DFT results

Formula	Symmetry	System	Method	Remark	Result
tetragonal Cl1 Cs1 F1(110)	I4/mmm	film thickness 12.0 Å	vdW-DF2	-	calculated bandgap 3.27 eV
Pb3O4	Pbam	(100) surface, 10.2 Å film	PBEsol	-	surface energy per unit area 0.30 J m-2
orthorhombic titanium platinum nickel silicide (Ti3Pt2NiSi3)	Imm2	-	r2SCAN	-	average volume per atom 16.0 Å3/atom
trigonal iridium nickel selenide (IrNi3Se8)	P-3m1	sheet, number of layers: 2	MS-PBEl	-	density of states N(E) averaged over approximately EF ± 0.2 eV 0.352 states/eV per atom
monoclinic Ca1 Cs2 S3 Se1 Zn2	Cm	-	HSE06	-	polycrystalline shear modulus in the Voigt-Reuss-Hill approximation 16.76 GPa; Hill-averaged Young's modulus 42.14 GPa; enthalpy of mixing ΔH_mix from the C2/m end members Cs2CaZn2S4 and Cs2CaZn2Se4 0.232 meV atom⁻¹; ν_VRH 0.257; polycrystalline P-wave velocity 3.557 km/s; isotropic aggregate VS 2.035 km/s
CuSn2	Fm-3m	(111) surface, 11.1 Å film	LDA	doubtful	density of states N(E) averaged over approximately EF ± 0.2 eV 0.506 states/eV per atom
intermetallic BaZnAl3	-	(100) film, t ≈ 13 Å, outermost Zn atoms replaced with Ga	HISS	-	calculated bandgap 0.00 eV
monoclinic Cd2 Mg1 S2 Se1	Cm	V_Cd× center (site 4 of 4), 36-atom host supercell, chemical potentials taken from the elemental phases	HSE06	-	E_form 3.86 eV